Computed values

Ag2O3 (Fdd2); HSE06 hybrid DFT; calculated max. energy gap near E_F: 1.801 eV; calculated energy gap between occupied and unoccupied states: 1.801 eV
CdZnTe2 (P1), Cu substituting for Zn (site 1 of 3), 1 in 6; r2SCAN+SOC; calculated max. energy gap near E_F: 1.057 eV; calculated energy gap between occupied and unoccupied states: 0.000 eV
Cs3As2Cl9 (P-3m1); HSE06 hybrid DFT; calculated max. energy gap near E_F: 3.319 eV; calculated energy gap between occupied and unoccupied states: 3.319 eV
Sn2Ge3Si3 (Amm2), As_Sn, substituted fraction x = 1/8; HSE06 hybrid DFT; calculated max. energy gap near E_F: 0.346 eV; calculated energy gap between occupied and unoccupied states: 0.000 eV
KNaIn2I4 (P2/m); DFT (PBEsol); calculated max. energy gap near E_F: 2.044 eV; calculated energy gap between occupied and unoccupied states: 2.044 eV
Si6C5Ge (C222), neutral v_Si (4-fold site), 48-atom supercell; evGW@r2SCAN (remark: doubtful: the step to a band edge, which was taken from another method's bands, may not hold here); calculated max. energy gap near E_F: 0.557 eV; calculated energy gap between occupied and unoccupied states: 0.557 eV
TiTl2FCl4 (P4/mmm), S_Cl, substituted fraction x = 1/16; PBE0-1/3; calculated max. energy gap near E_F: 3.762 eV; calculated energy gap between occupied and unoccupied states: 3.762 eV; total magnetization of the cell: 3 μ_B; largest on-site spin moment: 0.766 μ_B
X1-La2SiO5, Fe_Si, substituted fraction x = 1/4; HSE06 hybrid DFT (remark: doubtful: two programs disagree under PBEsol); calculated max. energy gap near E_F: 2.679 eV; vs observed: La2SiO5 (P21/c): optical gap = 4.94 eV (undoped, indirect-allowed Tauc plot, diffuse reflectance)
ZnCd7S8 (Amm2), Ga_Cd (site 2 of 5), substituted fraction x = 1/14; r2SCAN+SOC; calculated max. energy gap near E_F: 1.498 eV; calculated energy gap between occupied and unoccupied states: 0.000 eV
SiAsS, 2D sheet; DFT (PBEsol); calculated max. energy gap near E_F: 1.925 eV; calculated energy gap between occupied and unoccupied states: 1.925 eV
Rb2CdNiF6 (Fm-3m), Cu substituting for Ni, 1 in 4; r2SCAN meta-GGA (remark: not the ground state; doubtful: the run may have ended in a false, metastable or unconverged electronic or spin state); calculated max. energy gap near E_F: 2.157 eV; calculated energy gap between occupied and unoccupied states: 0.000 eV
Cs2PoBr6 (Fm-3m), Al_Po, substituted fraction x = 1/4; r2SCAN+rVV10 (remark: doubtful: the moment doesn't fit the electron count, so bands are partly filled on this k-mesh); calculated max. energy gap near E_F: 2.599 eV; calculated energy gap between occupied and unoccupied states: 0.000 eV